[r²SCAN] MgNi5P2 (Immm), (010)-oriented surface, 9.6 Å film: surface energy = 1.8 J/m2
[HSE06] SrPb2Te3 (P-3m1), (11-20) surface, 11.5 Å film: computed band gap = 1.4 eV
[HSE12] SrO2 (Cmcm), (100)-oriented surface, 5.2 Å film: ionization energy = 5.3 eV
[r²SCAN] Mo2IrPt5 (Amm2): density = 18.62 g/cm³, mean distance to the nearest neighbour = 2.706 Å, lattice constant a = 4.586 Å, lattice constant b = 5.500 Å, lattice constant c = 9.615 Å, mean distance from Ir to its 12 nearest neighbours = 2.781 Å
[r²SCAN] spinel ZnGa2O4 (Fd-3m), Sc substituting for Ga, 1 in 8: lattice constant a = 8.379 Å, mean distance from the doped site to its 6 nearest neighbours = 2.086 Å, change in volume per atom = 1.841 %
[r²SCAN+rVV10] PbSnSe2, neutral Pb_Se (next to 3 Pb) in a sheet, 36-atom cell: height between the outermost atoms = 6.012 Å, mean outward shift of the defect site's first shell of neighbours = 0.163 Å, largest shift of a host atom = 0.410 Å
[HSE06] MgScRhIn3 (Pmma), Hf_Sc, 1 in 4: substitution energy = 1.2 eV
[vdW-DF-cx] Cd4ZnS3Se2 (Cm), (010)-oriented surface, 6.2 Å film: electron affinity = 3.9 eV
[SG4] A15 Nb3Au, In_Au, 1 in 8: substitution energy = 0.4 eV
[r²SCAN+rVV10] PdSiS3 (C2/m), Bi_Pd, 1 in 6: lattice constant b = 3.437 Å, lattice constant c = 9.147 Å, mean distance from the doped site to its 4 nearest neighbours = 2.693 Å, change in volume per atom = 2.436 %
[GGA-PBEsol] TiTaMo4 (Cmmm): energy of formation = -0.2 eV/atom
[HISS] YGa6 (P4/nbm), (101)-oriented surface, 9.2 Å film: density of states within about 0.2 eV of the Fermi level = 0.279 states/eV per atom